First-principles data

Formula & Space group & Case & experimental value & Functional & Remark & Result \\
\hline
HfZr$_{2}$S$_{2}$Se$_{2}$Te$_{2}$ & Cm, no. 8 & ε$_{biax}$ = +1.2% in the (001) plane & - & r2SCAN+D3(BJ) & - & longest distance from S to its first shell of neighbours 2.592 Å; strain normal to the (001) plane -0.535 % \\
Pb$_{2}$HfOS$_{3}$ & Immm, no. 71 & - & - & DD-r2SCANH & - & calculated band gap 1.5 eV \\
ordered Sn$_{0.4}$Ge$_{0.6}$Se$_{0.2}$Te$_{0.8}$ & Imm2, no. 44 & - & - & PBEsol & without LO-TO splitting & highest zone-center phonon 159 cm⁻¹ \\
Ga$_{2}$Al$_{2}$N$_{3}$P & P3m1, no. 156 & - & - & MGGAC & - & density of states within about 0.2 eV of the Fermi level 0.037 states/eV per atom \\
MgCN2 & R-3m & - & formation enthalpy = -61 kcal/mol (298 K) & LDA & - & formation energy -0.8 eV per atom \\
La$_{2}$PbSnO$_{6}$ & R$\bar{3}$, no. 148 & - & - & r²SCAN & - & elastic Debye temperature 319.8 K \\
SrCd$_{3}$In$_{6}$O$_{12}$Te & R3m, no. 160 & - & - & r²SCAN & - & volume 21 Å³ per atom \\
TiWZn4 & P4/mmm & - & - & PBEsol & - & lowest optical phonon at the zone centre (negative if imaginary) 71.07 cm⁻¹; resistivity from phonons at 300 K (along c) 51.61 μΩ cm; electron-phonon coupling constant λ 0.322; electrons' mean free path at 300 K 9.946 nm \\
LaY$_{4}$Cd & P4/mmm, no. 123 & - & - & HSE06 & without LO-TO splitting & highest zone-center phonon 124 cm⁻¹ \\
Ag$_{4}$CaSb$_{2}$ & R$\bar{3}$m, no. 166 & - & - & TM & - & volume 21 Å³ per atom \\
Ba$_{2}$CuAu & R3m, no. 160 & - & - & r²SCAN & - & volume 38 Å³ per atom \\
Al$_{4}$CS$_{2}$O$_{2}$ & Cmc2$_{1}$, no. 36 & - & - & LDA & - & hole mass (harmonic mean over directions) 0.657 m_e; highest zone-centre vibration of the computed cell 845.9 cm⁻¹ \\